the gas-phase dissociation AlBr3(NHMe2) → AlBr2(NHMe2) + Br by PBE0-D3(BJ)//ωB97X-D3(BJ) (remark: not checked against measurements) => ΔE_diss(0 K) 4.51 eV
Y(OH)₃(g) dissociating to Y(OH)₂(g) and OH(g) by PBE0-D3(BJ)//ωB97X-D3(BJ) (remark: not checked against measurements) => ΔE_diss(0 K) 5.10 eV
gas-phase dissociation BMe(OMe) → BMe + OCH3 by r²SCAN-D4//ωB97X-D3(BJ) (remark: not checked against measurements) => ΔE_diss(0 K) 4.87 eV
gas-phase dissociation GaPhCl2 → GaPhCl + Cl by r²SCAN-D4//ωB97X-D3(BJ) (remark: not checked against measurements) => ΔE_diss(0 K) 4.37 eV
GaF(OH)₂(g) dissociating to GaF(OH)(g) and OH(g) by ωB97M-V//ωB97X-D3(BJ) (remark: not checked against measurements) => ΔE_diss(0 K) 4.24 eV
the gas-phase dissociation Ti(OtBu)3 → Ti(OtBu)2 + OtBu by r²SCAN-D4//ωB97X-D3(BJ) (remark: not checked against measurements) => ΔE_diss(0 K) 4.72 eV
gas-phase dissociation WO2Et2 → W(O)Et2 + O by ωB97M-V//ωB97X-D3(BJ) (remark: not checked against measurements; a ground state's spin is unsure) => ΔE_diss(0 K) 7.54 eV
CF₂ClCF₂Cl → CF₂Cl + CF₂Cl (gas phase), parent molecule: 1,2-dichlorotetrafluoroethane by r²SCAN-D4//ωB97X-D3(BJ) (remark: not checked against measurements) => ΔE_diss(0 K) 3.40 eV
gas-phase dissociation GaH3(PMe3) → GaH3 + PMe3 by PBE0-D3(BJ)//ωB97X-D3(BJ) (remark: not checked against measurements) => ΔE_diss(0 K) 1.11 eV
gas-phase dissociation GeMeI2 → GeMeI + I by B2GP-PLYP-D3(BJ)//ωB97X-D3(BJ) (remark: not checked against measurements) => ΔE_diss(0 K) 1.54 eV
MoCl₄ → MoCl₃ + Cl (gas phase) by CCSD(T)//ωB97X-D3(BJ) (remark: not checked against measurements) => ΔE_diss(0 K) 3.34 eV
MnOBr₂ → MnBr₂ + O (gas phase) by B2GP-PLYP-D3(BJ)//ωB97X-D3(BJ) (remark: not checked against measurements; spin-contaminated) => ΔE_diss(0 K) 1.62 eV
gas-phase dissociation PH2(iPr) → PH2 + iPr by CCSD(T)//ωB97X-D3(BJ) (remark: not checked against measurements) => ΔE_diss(0 K) 2.84 eV
the gas-phase dissociation RhI2 → RhI + I by PBE0-D3(BJ)//ωB97X-D3(BJ) (remark: not checked against measurements; a ground state's spin is unsure) => ΔE_diss(0 K) 2.11 eV
the gas-phase dissociation Mo(NtBu)2(NMe2) → Mo(NtBu)(NMe2) + NtBu by ωB97M-V//ωB97X-D3(BJ) (remark: not checked against measurements) => ΔE_diss(0 K) 4.71 eV
Sb(CF₃)₂(g) dissociating to Sb(CF₃)(g) and CF₃(g) by PBE0-D3(BJ)//ωB97X-D3(BJ) (remark: not checked against measurements) => ΔE_diss(0 K) 2.08 eV